First-principles data

AcFeO6Br (No. 149) by SevenNet-0 (machine-learned potential) → C44 43.24 GPa, ν_VRH 0.310, longitudinal wave speed cL in a polycrystal 5.151 km s⁻¹, isotropic aggregate VS 2.705 km s⁻¹, ΘD (elastic) 370.7 K
La3LuSc2O9 (No. 156) by HSE06+BSE → n at 589 nm including e–h interaction 2.188
HfCr2N (Immm) by GGA-PBEsol (remark: doubtful) → atomic volume 12.6 Å³ per atom
La4AgAuGe4 (No. 8), lattice parameters set to La4AgAuSi4 values by AM05 → theoretical bandgap energy 0.00 eV
Rb2UBr6 (No. 225), +4.5% biaxial strain in (001), no Poisson relaxation by r²SCAN (remark: doubtful) → electronic density of states near the Fermi level (within about 0.2 eV) 0.938 states/eV per atom, spin polarisation in the vicinity of the Fermi level 100 %
PbCd2SeTe2 (No. 156), at 2 GPa by LDA (remark: doubtful: the result may owe much to the strain of another method's geometry) → theoretical bandgap energy 0.28 eV
LaTiCu2Ni2 (No. 164) by PET-OMat-S (machine-learned potential) → formation energy per atom -0.21 eV/atom
Hf6NiBi2 (No. 189) by r²SCAN → atomic volume 21.3 Å³ per atom
B11 TiAu (No. 129) by r²SCAN+rVV10 → electronic density of states near the Fermi level (within about 0.2 eV) 0.493 states/eV per atom, Fermi velocity averaged over the Fermi surface 4.225 10⁵ m/s
Al2SSe2 (I41md), at 2 GPa by HSE → atomic volume 25.7 Å³ per atom
Zr2FeCo (P4/mmm) by EAM (force field) → lowest Γ-point phonon frequency excluding acoustic modes (imaginary reported as negative) 137.6 cm-1
CsAlS2 (No. 15), [010] axis strained by -2.25%, remaining dimensions unchanged by GW (G₀W₀@HSE06) → theoretical bandgap energy 5.73 eV
Fe2Co7Pt3 (No. 8), (001)-plane biaxial strain: -2% by PET-OMat-S (machine-learned potential) → atomic volume 12.0 Å³ per atom
V5CrRu4 (No. 123) by HSE → theoretical bandgap energy 0.00 eV
Pb5Si10C (No. 156) by SCAN → electronic density of states near the Fermi level (within about 0.4 eV) 0.230 states/eV per atom
LiNbCoAl (No. 216), uniaxial strain ∥ [110]: -2.4% by HSE → theoretical Eg (direct) 1.349 eV, median optical excitation energy 2.886 eV, strain energy 6.536 meV/atom, axial stress under uniaxial loading (tensile positive) -6.721 GPa
Ta2Ir2Zn (No. 127) by r²SCAN → formation energy per atom -0.42 eV/atom
WMoS3Se, 2D form, uniaxial strain of +2% in the sheet plane, transverse to the shortest primitive vector, no Poisson relaxation by GW (G₀W₀@r²SCAN) → theoretical bandgap energy 2.50 eV
BaPtCdGa2 (No. 119) by GGA-PBEsol → electronic density of states near the Fermi level (within about 0.2 eV) 0.669 states/eV per atom
Mn5FePt2Ni8 (No. 2) by r²SCAN → net spin moment 1.79 μB per atom
PdCo2RhO6 (No. 146), R3 atomic arrangement with 50% mixed pairs by r²SCAN → net spin moment 0.20 μB per atom
TiInSn (Cmcm) by PET-MAD-S 1.6 (machine-learned potential) → atomic volume 20.7 Å³ per atom
WSnTe4 (No. 8) by r²SCAN (remark: doubtful: it includes the strain energy of another functional's geometry) → formation energy per atom 0.07 eV/atom
Co2AuSn (No. 123), (100)-plane biaxial strain: +2% by PBEsol+DMFT → largest long-lived d-shell local moment in the paramagnetic state 0.702 Bohr magnetons, maximum instantaneous local moment of a d shell 1.523 Bohr magnetons, quasiparticle mass renormalisation 2.167
GaAl5P4As2 (No. 8) by PBEsol+D3(BJ)+SOC → theoretical Eg (direct) 1.455 eV
Pb5STe4 (R-3m), +2.25% biaxial strain in the (11-20) plane by vdW-DF-cx → theoretical Eg (direct) 0.732 eV
Ag9Cu (P4/m), +3% biaxial strain in the (100) plane by GGA-PBEsol → theoretical bandgap energy 0.00 eV
spinel Ni2GeO4, at 7.5 GPa by HSE (remark: doubtful: two programs disagree under PBEsol) → n at 193 nm 2.114
Mn2Co3Si (No. 194) by r²SCAN → C13 85.52 GPa, C33 319.3 GPa, C44 64.62 GPa, largest local magnetic moment (spin contribution) 3.761 Bohr magnetons, ν_VRH 0.283, longitudinal wave speed cL in a polycrystal 6.254 km s⁻¹
Sr12Ag2InGa (No. 65) by MACE-MPA-0 (machine-learned potential) (remark: without LO-TO splitting) → maximum zone-center phonon frequency (no LO-TO splitting) 112 cm-1
Hg6S5Te (R3) by PET-OMat-S (machine-learned potential) → C44 12.08 GPa, ν_VRH 0.361, longitudinal wave speed cL in a polycrystal 2.940 km s⁻¹, isotropic aggregate VS 1.371 km s⁻¹, ΘD (elastic) 150.4 K
CdCr2VO6 (R3), +3% uniaxial strain along [11-20] by PBEsol+DMFT → largest long-lived d-shell local moment in the paramagnetic state 2.912 Bohr magnetons, maximum instantaneous local moment of a d shell 3.057 Bohr magnetons